Within r2SCAN meta-GGA, La2InO2 (space group No. 139) is found to have a dω_max/dP of 6.8 cm-1/GPa, a Gruneisen parameter of the highest phonon mode of 0.90, a γ_min for phonon modes with ω ≥ 50 cm-1 of 0.68 and a volumetric elastic modulus of 55 GPa.